According to ωB97M-V/SMD//B3LYP-D4, the third transition state in the aqueous cleavage of the Si-O bond of Si(OSiH3)2(OH)-OSiH3 (a cluster model of SiO2) by H2O2 (keeping its O-O bond) (3 further explicit waters, etchant at 1 mol/L, associative path; at this point: Si-O breaks) has a WBI of the Si–O bond to the leaving group of 0.20, an IAO-derived charge of the silicon center of 1.89 e and a leaving O atom charge (IAO) of -0.87 e. According to ωB97M-V/SMD//B3LYP-D4, the first transition state in the aqueous cleavage of the Si-O bond of SiF3-OH by water (3 further explicit waters, in pure water, associative path; at this point: Si-O forms) has a WBI of the Si–O bond to the leaving group of 0.88, an IAO-derived charge of the silicon center of 2.11 e, a leaving O atom charge (IAO) of -0.94 e and a bond order (Wiberg) of the nascent Si–O bond of 0.06. At the ωB97M-V/SMD//B3LYP-D4 level, the second transition state in the aqueous cleavage of the Si-O bond of Si(OSiH3)2(SiH3)-OSiH3 (a cluster model of silicon's native oxide) by HF2⁻ (3 further explicit waters, etchant at 1 mol/L, associative path; at this point: Si-O breaks and H transfer) shows a WBI of the Si–O bond to the leaving group of 0.20, an IAO-derived charge of the silicon center of 1.52 e and a leaving O atom charge (IAO) of -0.91 e. According to ωB97M-V/SMD//B3LYP-D4, the fourth transition state in the aqueous cleavage of the Si-O bond of Si(OSiH3)F2-OSiH3 (a cluster model of SiO2) by water (helped by ethylenediamine) (3 further explicit waters, etchant at 1 mol/L, associative path; at this point: Si-O breaks) has a WBI of the Si–O bond to the leaving group of 0.20, an IAO-derived charge of the silicon center of 1.94 e and a leaving O atom charge (IAO) of -1.03 e. According to ωB97M-V/SMD//B3LYP-D4, the second transition state in the aqueous cleavage of the Si-O bond of Si(OH)F2-OSi(OH)3 (a cluster model of SiO2) by acid hydrolysis with H3O⁺ (3 further explicit waters, etchant at 1 mol/L, associative path; at this point: H transfer) has a WBI of the Si–O bond to the leaving group of 0.44, an IAO-derived charge of the silicon center of 2.01 e and a leaving O atom charge (IAO) of -0.90 e. At the ωB97M-V/SMD//B3LYP-D4 level, the second transition state in the aqueous cleavage of the Si-O bond of Si(OH)2F-OSiH3 (a cluster model of SiO2) by OH⁻ with N(CH3)4⁺ (3 further explicit waters, etchant at 1 mol/L, its parts already together, associative path; at this point: Si-O breaks) shows a WBI of the Si–O bond to the leaving group of 0.21, an IAO-derived charge of the silicon center of 1.93 e and a leaving O atom charge (IAO) of -1.06 e. According to ωB97M-V/SMD//B3LYP-D4, the third transition state in the aqueous cleavage of the Si-O bond of Si(OH)3-OSi(OH)3 (a cluster model of SiO2) by acid hydrolysis with H3O⁺ (4 further explicit waters, etchant at 1 mol/L, associative path; at this point: H transfer) (remark: a structure keeps a stray imaginary mode) has a WBI of the Si–O bond to the leaving group of 0.37, an IAO-derived charge of the silicon center of 1.89 e and a leaving O atom charge (IAO) of -0.85 e. At the ωB97M-V/SMD//B3LYP-D4 level, the fourth intermediate in the aqueous cleavage of the Si-O bond of Si(OSiH3)F2-OSiH3 (a cluster model of SiO2) by water (helped by NH4⁺) (3 further explicit waters, etchant at 1 mol/L, associative path; at this point: adduct) shows a WBI of the Si–O bond to the leaving group of 0.37, an IAO-derived charge of the silicon center of 1.98 e and a leaving O atom charge (IAO) of -0.85 e. At the ωB97M-V/SMD//B3LYP-D4 level, the third transition state in the aqueous cleavage of the Si-O bond of SiF3-OGe(OH)3 (a cluster model of SiGe's oxide) by water (3 further explicit waters, in pure water, associative path; at this point: H transfer) shows a WBI of the Si–O bond to the leaving group of 0.49, an IAO-derived charge of the silicon center of 2.02 e and a leaving O atom charge (IAO) of -0.88 e. According to ωB97M-V/SMD//B3LYP-D4, the second intermediate of Si-O bond breaking in the aqueous etching of SiO2 by HF (modeled with the Si(OSiH3)2Cl-OSiH3 cluster) (3 further explicit waters, etchant at 1 mol/L, associative path; at this point: adduct) (remark: a structure keeps a stray imaginary mode) has a WBI of the Si–O bond to the leaving group of 0.45, an IAO-derived charge of the silicon center of 1.83 e, a leaving O atom charge (IAO) of -0.87 e and a Wiberg index of the Si–F bond just formed of 0.61. According to ωB97M-V/SMD//B3LYP-D4, the third intermediate in the aqueous cleavage of the Si-O bond of Si(NH2)(OH)2-OSiH3 (a cluster model of silicon oxynitride) by HF (3 further explicit waters, etchant at 1 mol/L, associative path; at this point: adduct) has a WBI of the Si–O bond to the leaving group of 0.36, an IAO-derived charge of the silicon center of 1.86 e, a leaving O atom charge (IAO) of -0.83 e and a Wiberg index of the Si–F bond just formed of 0.49. According to ωB97M-V/SMD//B3LYP-D4, the second transition state in the aqueous cleavage of the Si-O bond of Si(OH)3-OSiH3 (a cluster model of SiO2) by water (helped by ethylenediamine) (3 further explicit waters, etchant at 1 mol/L, associative path; at this point: Si-O breaks) has a WBI of the Si–O bond to the leaving group of 0.26, an IAO-derived charge of the silicon center of 1.87 e and a leaving O atom charge (IAO) of -1.03 e. According to ωB97M-V/SMD//B3LYP-D4, the intermediate in the aqueous cleavage of the Si-O bond of Si(OSiH3)2(OCH3)-OSiH3 (a cluster model of SiO2) by HF2⁻ (3 further explicit waters, etchant at 1 mol/L, associative path; at this point: adduct) has a WBI of the Si–O bond to the leaving group of 0.67, an IAO-derived charge of the silicon center of 1.88 e, a leaving O atom charge (IAO) of -1.00 e and a Wiberg index of the Si–F bond just formed of 0.46. According to ωB97M-V/SMD//B3LYP-D4, the first intermediate on the reaction profile for Si-O bond breaking in water with H3PO4 as the etchant (SiO2 represented by the Si(OSiH3)2(OH)-OH cluster) (3 further explicit waters, etchant at 1 mol/L, associative path; at this point: adduct) has a WBI of the Si–O bond to the leaving group of 0.64, an IAO-derived charge of the silicon center of 1.87 e and a leaving O atom charge (IAO) of -0.84 e. At the ωB97M-V/SMD//B3LYP-D4 level, the first activated complex formed when an aqueous OH⁻ ion breaks the silicon–oxygen bond of the SiO2 model compound Si(OH)F2-OSi(OH)3 (3 further explicit waters, etchant at 1 mol/L, associative path; at this point: Si-O forms and H transfer) shows a WBI of the Si–O bond to the leaving group of 0.74, an IAO-derived charge of the silicon center of 1.99 e, a leaving O atom charge (IAO) of -1.03 e and a bond order (Wiberg) of the nascent Si–O bond of 0.25. According to ωB97M-V/SMD//B3LYP-D4, the first transition state in the aqueous cleavage of the Si-O bond of Si(OH)3-OAl(OH)3⁻ (a cluster model of a silicate of Al) by HF (3 further explicit waters, etchant at 1 mol/L, associative path; at this point: Si-F forms) has a WBI of the Si–O bond to the leaving group of 0.78, an IAO-derived charge of the silicon center of 1.90 e, a leaving O atom charge (IAO) of -1.07 e and a bond order (Wiberg) of the nascent Si–F bond of 0.23.